DFT results

We ran optB88-vdW on the (100) surface of ZrAg5 in C2/m (13.1 Å film) and found that its density of states within about 0.2 eV of the Fermi level is 0.553 states/eV per atom.

When a neutral silver vacancy in AgZn4 in I4/mmm (calculated in a cell of 25 atoms) is calculated with AM05, the density of states within about 0.4 eV of the Fermi level is 0.272 states/eV per atom.

When the CoW(11-20) surface in R-3m (5.4 Å thick layer) is calculated with PBEsol, the density of states within about 0.2 eV of the Fermi level is 1.297 states/eV per atom, the spin polarisation near the Fermi level is -19.88 % and the largest spin moment on one atom is 0.564 μB.

We ran HSE06 on the Nb2O8TiW(100) surface in Cmmm (10.2 Å thick layer) and found that its calculated band gap is 0.00 eV.

When a zinc-for-platinum substitution in Al3Pt2 in P-3m1 (1 out of 18) is calculated with r2SCAN+SOC, the density of states within about 0.4 eV of the Fermi level is 0.160 states/eV per atom.

We ran PBEsol+D3(BJ) on the (100) surface of Cd2SeTe in P4/nmm (8.3 Å film) and found that its calculated smallest direct gap is 0.907 eV.

We ran r²SCAN on FGeSr in R-3m and found that its hole mass (harmonic mean over directions) is 0.870 m_e.

When a sulfur-for-arsenic substitution (site 4 of 4) in Al7As4P3 in P1 (1 out of 8) is calculated with PBEsol, the substitution energy is -0.08 eV.

When the ClCsHRb(11-20) surface in R3m (6.8 Å thick layer) is calculated with HSE06, the calculated smallest direct gap is 3.388 eV.

When GaNiRu2Sc4 in R-3m is calculated with HSE03, the density of states within about 0.4 eV of the Fermi level is 0.415 states/eV per atom.

We ran HSE06 on the CN2O2Y2(11-20) surface in P-3m1 (3.7 Å thick layer) and found that its calculated band gap is 4.56 eV.

We ran optB86b-vdW on an oxygen-for-nitrogen substitution (next to 5 Ti and 1 Zr) in ordered Zr0.25Ti0.75N in Cmmm (with 25% oxygen) and found that its density of states within about 0.4 eV of the Fermi level is 0.395 states/eV per atom.

When a neutral yttrium vacancy in N3Sc2Y in P-3m1 (calculated in a cell of 24 atoms) is calculated with r²SCAN, the mean outward shift of the defect site's first shell of neighbours is 0.140 Å and the largest shift of a host atom is 0.144 Å.

We ran r²SCAN on the (001) surface of Zr2Pd2Au in Cmcm (4.9 Å film) and found that its mean distance to the nearest neighbour is 2.652 Å, its distance between the film's outermost nuclei is 2.361 Å and its shortest distance between two atoms is 2.612 Å.

We ran r²SCAN on the double perovskite CoMnO6Y2(010) surface (8.3 Å thick layer) and found that its mean distance to the nearest neighbour is 1.959 Å, its distance between the film's outermost nuclei is 7.319 Å and its shortest distance between two atoms is 1.837 Å.

We ran HSE06 on Ga4NP2Sb in Fmm2 and found that its calculated band gap is 1.69 eV.

When Ba2GeTe4 in P21/m is calculated with PBEsol, the volume is 36.5 Å³/atom.

When a tin-for-titanium substitution (16-fold site) in eta-Ni2OTi4 (1 out of 16) is calculated with PBEsol, the substitution energy is 1.27 eV.

When a (110)-cut slab of I3InMn (ca. 8 Å thick, in the ordered crystal's own setting, outermost I sites occupied by Cl) is calculated with PBEsol, the net magnetic moment is 1.00 μB/atom.

When a neutral titanium vacancy (site 2 of 2) in O6ScTi2V in R3 (calculated in a cell of 40 atoms) is calculated with PBEsol, the density of states within about 0.4 eV of the Fermi level is 0.414 states/eV per atom, the spin polarisation near the Fermi level is 35.31 %, the net spin moment of the cell is 10.76 μB and the largest spin moment on one atom is 1.619 μB.

When a gallium-for-zinc substitution in O12Si3WZn3 in R3 (1 out of 6) is calculated with PBEsol, the net spin moment of the cell is 1 μB and the largest spin moment on one atom is 0.256 μB.

We ran PBEsol on infinite-layer CaCuO2 and found that its density of states within about 0.4 eV of the Fermi level is 0.185 states/eV per atom.

We ran HSE06 on the At4Au2Zn(101) surface in I-42m (5.7 Å thick layer) and found that its calculated band gap is 3.08 eV.

When an iron-for-cobalt substitution in Al9CoMoRu in R3 (1 out of 4) is calculated with HSE06 (remark: doubtful: the cells may be in different spin or electronic states, so their differences needn't come from the stated change), the density of states within about 0.4 eV of the Fermi level is 0.154 states/eV per atom, the spin polarisation near the Fermi level is -2.51 %, the net spin moment of the cell is 7.572 μB and the largest spin moment on one atom is 2.804 μB.